First-principles data

With PET-OMat-S (machine-learned potential), we obtain for Bi2RuFeO6 [R3] a compression modulus of 104 GPa.